SrZn2Ga3 (No. 191)
functional: r2SCAN
absorptive part of the interband relative permittivity at 3 eV: 14
absorptive part of the interband relative permittivity at 5 eV: 4.0

ScRh2Sb (No. 139)
functional: r2SCAN
absorptive part of the interband relative permittivity at 0.5 eV: 31
absorptive part of the interband relative permittivity at 0.75 eV: 14
absorptive part of the interband relative permittivity at 1 eV: 13
absorptive part of the interband relative permittivity at 1.25 eV: 18
absorptive part of the interband relative permittivity at 1.5 eV: 42
absorptive part of the interband relative permittivity at 2 eV: 20

La2Au3Zn2 (No. 63)
functional: r2SCAN
absorptive part of the interband relative permittivity at 0.5 eV: 114
absorptive part of the interband relative permittivity at 0.75 eV: 65
absorptive part of the interband relative permittivity at 1 eV: 45
absorptive part of the interband relative permittivity at 1.25 eV: 30
absorptive part of the interband relative permittivity at 1.5 eV: 20
absorptive part of the interband relative permittivity at 2 eV: 14

Y2PtIn (No. 123)
functional: r2SCAN
absorptive part of the interband relative permittivity at 0.5 eV: 25
absorptive part of the interband relative permittivity at 0.75 eV: 33
absorptive part of the interband relative permittivity at 1 eV: 29
absorptive part of the interband relative permittivity at 1.25 eV: 22
absorptive part of the interband relative permittivity at 1.5 eV: 16
absorptive part of the interband relative permittivity at 2 eV: 16